Calculated properties

Task: estimate the transition-state theory on ωB97M-V//r²SCAN+rVV10 result for the reaction AsH3 → AsH2* + H* on amorphous Al2O3 with 7.2 OH/nm² (10 Pa gas pressure, 1.11 nm² cell) (remark: r2SCAN+rVV10 missed its lab check on sticking probabilities; one patch of a glass that a learned potential made; the slab has a lower form; with estimated vibrations).
Answer: log10 of the forward rate constant from the adsorbed state (s⁻¹) at 250 °C -7.5

Q: What does scalar-relativistic r²SCAN give for an isolated neutral S–I atom pair (vs. E_cm, classical scattering on the repulsive part of V(r), lowest state found) (remark: not checked against measurements)?
A: The diffusion cross section at 100 eV is 4.60 Å², the diffusion cross section at 300 eV is 2.71 Å², the diffusion cross section at 1000 eV is 1.36 Å² and the diffusion cross section at 3000 eV is 0.650 Å².

Q: What does ωB97M-V//ωB97X-D3(BJ) give for the gas-phase dissociation TiCl2(NMe2)2⁺ → TiCl2(NMe2)⁺ + NMe2 (remark: not checked against measurements)?
A: The dissociation energy (T = 0 K) is 2.83 eV.

Task: estimate the r²SCAN-D4//ωB97X-D3(BJ) result for the gas-phase DEA channel GaBr3(thf) + e⁻ → GaBr2(thf)⁻ (weakly bound fragment complex) + Br (thf: tetrahydrofuran) (remark: not checked against measurements).
Answer: thermochemical reaction threshold ΔE(0 K) 1.31 eV

Task: estimate the optB88-vdW//r²SCAN+rVV10 result for bis(ethylcyclopentadienyl)ruthenium adsorbed on a full inhibitor layer of ethanol (bound by EtOH → C2H5O* + ½ H2; 5.9 per nm²) on bare Mo(110) (1.54 nm² cell) (remark: not checked against measurements).
Answer: energy of molecular adsorption, with negative values meaning bound -0.84 eV

Task: estimate the r²SCAN + Boltzmann transport result for Si-terminated fluorite NiSi2(111) with 4.0 O atoms per nm², deposited at random and annealed (mean of 2 samples, cut with its top layer 0.78 Å above the next (Ni) layer, 151 Å² surface cell) (remark: this method missed its lab check on pure metals).
Answer: diffusivity of surface scattering, 1 - p (0 if perfectly specular) 0.722 and Δρ·d per surface, thick-film limit 21.91 μΩ cm nm

Task: estimate the RPBE on r²SCAN+rVV10 geometries result for one Ir atom on free-standing monolayer 1H-MoS2 with O in place of one S of the upper face (remark: the same calculation in r2SCAN+rVV10 missed its lab check; a lower state that displaces an atom of the sheet isn't counted).
Answer: E_sheet + E_free atom − E_sheet+atom at the most stable site 2.47 eV and energy at the global minimum site vs. adatom on the pristine sheet -0.02 eV

Task: estimate the RPBE on rescaled rev-vdW-DF2 geometries result for the (110) face of rhodium with one silicon atom incorporated substitutionally in its first atomic layer (remark: the same calculation in rev-vdW-DF2 missed its lab check on pure metals).
Answer: substitution energy of Si for Rh relative to bulk Si and bulk Rh -2.10 eV and segregation energy E_seg with respect to the same type of site at a depth of 5.2 Å (negative if this site is favoured) -0.75 eV

Q: What does r2SCAN give for an O atom (bonded to 2 In and 1 Zn; 2.91 Å from the defect) at an O vacancy (charge 0; the missing O was bonded to 2 In, 1 Ga and 1 Zn; nearest metals In at 1.8 Å, Zn at 1.9 Å, Ga at 2.2 Å, In at 2.7 Å and Zn at 3.2 Å) in InGaZnO4 with an amorphous structure (remark: such values missed their lab check; a learned potential made the glass)?
A: The ¹⁷O NMR quadrupolar coupling parameter C_Q is 5.32 MHz and the electric field gradient asymmetry parameter is 0.62.

Task: estimate the r2SCAN result for a Ga atom (neighbours O at 1.79, 1.82 and 1.83 Å; H at 1.67 Å; nearest metal Ga at 3.06 Å; 1.67 Å from the defect) at an O vacancy holding one H (charge -1; as H on metal; the missing O was bonded to 2 In and 2 Ga; nearest metals Ga at 2.0 Å, In at 2.2 Å, In at 2.4 Å, Ga at 2.5 Å and Ga at 3.3 Å) in amorphous In-Ga oxide (In:Ga = 3:1) (remark: not checked against measurements; a learned potential made the glass; it may ionize in a larger cell; metals trap two of the electrons, and in HSE06 such forms are almost never as stable as charge +1; includes a lasting rearrangement of the glass; without the cell's charged background, about 0.2 eV higher per unit of positive charge; with the core hole its sign may differ).
Answer: initial-state Ga 1s core-level shift (CLS) from the mean Ga binding energy in the defect-free film 0.03 eV and Ga 1s BE shift (initial state only, same atom, defective minus pristine) 0.30 eV

Q: What does HSE06 give for PdSrGe3 (I4mm) (DFT-r2SCAN optimised crystal structure)?
A: The ballistic-limit conductance per cross-sectional area, current crossing the (001) plane is 0.378 ×10¹⁵ S/m², the ballistic-limit conductance per cross-sectional area, current crossing the (100) plane is 0.527 ×10¹⁵ S/m², the ballistic-limit conductance per cross-sectional area, current crossing the (110) plane is 0.527 ×10¹⁵ S/m², the ballistic-limit conductance per cross-sectional area, current crossing the (101) plane is 0.513 ×10¹⁵ S/m² and the ballistic-limit conductance per cross-sectional area, current crossing the (111) plane is 0.518 ×10¹⁵ S/m².

Q: What does LDA on r²SCAN+rVV10 geometries give for a free-standing (111) film of 8 cation layers cut from polar orthorhombic (Pca21) HfO2 (polar axis c, with 4 H2O taken up on each face per 45 Å² cell) (remark: not checked against measurements; includes the effect of the field from its faces' net charge)?
A: The slab energy in excess of the bulk crystal and free H2O at 0 K, divided by the total area of both surfaces is -0.465 J m⁻² and the energy with respect to the bulk monoclinic (P21/c) phase and isolated H2O at 0 K is -32.8 meV per cation.

Task: estimate the LAK on r²SCAN geometries result for an O atom (bonded to 1 In and 4 Zn; 2.67 Å from the defect) at interstitial H (charge -1; as a hydroxyl; nearest metals Zn at 2.5 Å, Zn at 2.5 Å, Zn at 2.6 Å, In at 2.6 Å and In at 2.6 Å) in amorphous In-Zn oxide (In:Zn = 1:1) (remark: such values missed their lab check; a learned potential made the glass; metals trap two of the electrons, and in HSE06 such forms are almost never as stable as charge +1).
Answer: ¹⁷O NMR quadrupolar coupling parameter C_Q 3.18 MHz

Q: What does r²SCAN + T-matrix and Boltzmann transport give for Fe on In's site in bixbyite In2O3 (Ia-3) (S6-symmetric In site, neutral, 5 unpaired electrons, 1e20 defects/cm³) (remark: this method missed its lab check; leaves out scattering by the defect's spin or reorientation)?
A: The average inverse phonon lifetime due to defects at 0.5 THz is 0.0060 ns⁻¹, the average inverse phonon lifetime due to defects at 1 THz is 0.096 ns⁻¹, the average inverse phonon lifetime due to defects at 1.5 THz is 0.50 ns⁻¹, the average inverse phonon lifetime due to defects at 2 THz is 1.7 ns⁻¹, the average inverse phonon lifetime due to defects at 3 THz is 16 ns⁻¹ and the average inverse phonon lifetime due to defects at 4 THz is 17 ns⁻¹.

Q: What does ωB97X-D3(BJ) give for a gas-phase ligand-exchange intermediate (reactants ZnCl2 + AlH(CH3)2, products ZnHCl + Al(CH3)2Cl) (singlet state, old and new bonds both present)?
A: The r_Zn–Cl (bond cleaved in the reaction) is 2.34 angstrom, the Mayer bond order (MBO) of the Zn–Cl bond cleaved during the reaction is 0.57, the r_Al–H (bond cleaved in the reaction) is 1.81 angstrom, the Mayer bond order (MBO) of the Al–H bond cleaved during the reaction is 0.32, the Zn–H distance (bond formed in the reaction) is 1.64 angstrom and the Mayer bond order of the Zn–H bond formed in the reaction is 0.64.

Q: What does r²SCAN+rVV10 with HSE06 band edges give for La on Mo's site in 2H-MoS2 (P63/mmc) (in the growth that favours it most, with chemical potentials relative to the elements of -5.71 eV for La and -2.15 eV for Mo) (remark: not checked against measurements)?
A: The defect formation energy of the -3 charge state for E_F at the valence band edge is 8.40 eV.

Task: estimate the HSE06 result for bromine replacing selenium (Br_Se) in cristobalite-like GeSe2 (I-42d) (remark: a further charge may be stable; this method missed its lab check).
Answer: most positive stable charge state 1 e and lowest charge state that is stable -1 e

Q: What does PBE0-D3(BJ)/SMD//B3LYP-D4 give for the aqueous cleavage of the B-O bond of BF2-OSi(OH)3 (a cluster model of borosilicate glass) by H3PO4 (3 further explicit waters, etchant at 1 mol/L, associative path) (remark: this method missed its lab check; the change with temperature is unreliable; rough, as its top isn't a saddle)?
A: The log10 of the per-bond transition state theory rate in s⁻¹ at 80 °C in 1 M etchant is 2.3 and the log10 of the per-bond transition state theory rate in s⁻¹ at 160 °C in 1 M etchant is 4.4.

Task: estimate the transition-state theory on ωB97M-V//r²SCAN+rVV10 result for the reaction N-H* + Hf(OiPr)4 → N-Hf(OiPr)3* + iPrOH (Hf(OiPr)4 = tetraisopropoxohafnium) on amorphous Si3N4 with 4.3 NH2 and 4.3 NH per nm² (2.33 nm² cell, gas at 10 Pa) (remark: r2SCAN+rVV10 missed its lab check on sticking probabilities; its edge-sharing tetrahedra may be unusually reactive; one patch of a glass that a learned potential made; the slab has a lower form).
Answer: activation energy for reaction out of the adsorbed state from the Arrhenius equation at 250 °C 0.97 eV, log10 of the forward rate constant from the adsorbed state (s⁻¹) at 250 °C 4.0, base-10 logarithm of the reverse rate coefficient in s⁻¹ at 250 °C 11.7 and log10 of the fraction of impinging molecules that react at 250 °C 0.0

Task: estimate the PBE0-D3(BJ) result for gaseous SnMe(OMe)3.
Answer: molecular dipole moment 0.27 D, energy of the highest occupied molecular orbital -7.64 eV, computed ΔE_HOMO-LUMO 6.84 eV, vibrational zero-point energy 422.6 kJ mol⁻¹, standard-state entropy at 298 K 488 J/(mol K) and harmonic frequency of the mode with the highest IR intensity 1125 cm-1

Q: What does r²SCAN+rVV10 give for a free-standing (100) film of 6 cation layers cut from tetragonal (P42/nmc) Hf0.5Zr0.5O2 (indexed on a 3.6 × 3.6 × 5.2 Å cell, Hf and Zr in alternate planes, bare) (remark: not checked against measurements; the film left that phase as it relaxed, and what it became depends on the search)?
A: The average nearest-neighbour bond length in cation plane 1 counted inwards from the surface (mean of upper and lower faces) is 2.107 angstrom, the average nearest-neighbour bond length in cation plane 2 counted inwards from the surface (mean of upper and lower faces) is 2.132 angstrom and the average nearest-neighbour bond length in cation plane 3 counted inwards from the surface (mean of upper and lower faces) is 2.118 angstrom.

Task: estimate the HSE06 ΔSCF result for a Hf atom (bonded to 6 O at 2.03 to 2.18 Å; 6.1 Å into the amorphous HfSiO4 from the interface) in a stack of HfSiO4 on Si(001) (remark: atoms' shifts narrowly missed their lab check; one small model of the interface; a final state kept from drawing electrons into an empty level; the frozen core made Hf's shifts 21% too large in test molecules).
Answer: core-level shift (CLS) of Hf 4f from its mean binding energy at interior sites of the amorphous HfSiO4 0.36 eV

Task: estimate the r²SCAN+rVV10 result for the reaction Si-H + H2S → Si-SH + H2 of one molecule with one Si-H bond in hydrogenated amorphous silicon carbonitride (SiCN:H) with 39% H (modelled as Si36N22C28H54) (at the bond with the lowest transition state found) (remark: barely checked against measurements; the glass is a bond-switching model; probably about 0.2 eV too low, to judge by coupled cluster on molecules).
Answer: reaction barrier measured from the molecule's most stable state beside the bond 1.77 eV

Task: estimate the r²SCAN molecular dynamics result for the recoil ejection of As from the surface of bare GaAs(110) (kick along the outward normal to the As atom, which has 3 As-Ga bonds to the surface and is outermost, 1.35 nm² cell at 0 K) (remark: not checked against measurements).
Answer: outward E_kin of As after escape (estimate for 7.916 eV recoil) 0.10 eV and outward E_kin of As after escape (estimate for 8.351 eV recoil) 0.86 eV

Q: What does r2SCAN give for the halfway point of the 1/2[1-11](110) slip path in a random bcc Mo0.5Ti0.5 alloy (segregation-free) (remark: this method probably overstates the magnetism; rough)?
A: The dilatation normal to the fault is 0.16 angstrom.

Q: What does HSE06 give for polar orthorhombic (space group No. 29) ZrO2 co-substituted with La (6.25% of cation sites) and Si (3.12% of cation sites) plus compensating O-site vacancies (1.56% of O sites) (no applied stress, random alloy modelled by one Zr29La2SiO63 SQS, single-domain, axis convention: 1 the longest axis, 3 parallel to P on the fluorite-referenced branch) (remark: not checked against measurements; the polar phase is strongly distorted)?
A: The elastic stiffness C11 is 269 GPa, the elastic stiffness C22 is 360 GPa, the elastic stiffness C33 is 365 GPa, the elastic stiffness C23 is 124 GPa, the elastic stiffness C13 is 89 GPa and the elastic stiffness C12 is 103 GPa.

Task: estimate the r²SCAN+rVV10 result for one CH4 molecule in amorphous SiBCN with 8% H (modelled as Si28B24N54C8H10) (at one cell's lowest site, centred 2.84 Å from the nearest atom of the undisturbed glass, closest contact H to H 2.43 Å, at rest) (remark: the glass is a bond-switching model; for the intact gas, which may also react with the glass).
Answer: ω_harm of the guest (7th highest mode, fixed host) 1320 cm-1, ω_harm of the guest (8th highest mode, fixed host) 1310 cm-1, ω_harm of the guest (9th highest mode, fixed host) 1300 cm-1, ω_harm of the guest (10th highest mode, fixed host) 180 cm-1, ω_harm of the guest (11th highest mode, fixed host) 140 cm-1 and ω_harm of the guest (12th highest mode, fixed host) 110 cm-1

Q: What does r2SCAN give for Al2YGe2 (P-3m1) (DFT-r2SCAN optimised crystal structure)?
A: The ρλ along the a axis at constant λ is 12.9 ×10⁻¹⁶ Ω m², the ρλ along the c axis at constant λ is 91.0 ×10⁻¹⁶ Ω m² and the product of bulk resistivity and electron mean free path ρ_0λ (constant λ, conductivity averaged over directions) is 18.0 ×10⁻¹⁶ Ω m².

Task: estimate the HSE06 result for regular network Hf-O bond near the interface of a-In2O3 with an a-HfO2 overlayer (2.0 Å into the amorphous HfO2 from interface 1, total charge 0, reaction: Hf-O + H2 → Hf-H + H-O) (remark: one path at one site in one model; an end point may not be fully relaxed; not checked against measurements).
Answer: initial-state energy relative to the isolated neutral site and gas-phase H2 0.58 eV

Q: What does vdW-DF2 give for Hf(NEtMe)4 adsorbed on W(110), with half a layer of O in threefold hollows (2×1) (non-dissociative adsorption, θ = 0.59 nm⁻²) (remark: not checked against measurements; partly dissociated, with a bond stretched by over 18%; at best metastable, as a reacted form is lower in r2SCAN+rVV10)?
A: The ΔE_ads (negative means binding) is -1.30 eV.

Q: What does PBE0-D3(BJ) give for gaseous AsPh3?
A: The As-C bond distance, center to ligand is 1.953 angstrom, the intrinsic atomic orbital (IAO) charge of the central As atom is 0.54 e and the central-atom As charge from Bader charge analysis is 0.96 e.

Task: estimate the harmonic transition-state theory on RPBE//rev-vdW-DF2 result for the reaction SiCl2I* → SiCl2* + I* on Ni-terminated δ-Ni2Si(100) (axes b < a < c).
Answer: log10 of the reverse rate constant in s⁻¹ at 300 °C, per site at unit coverages 7.7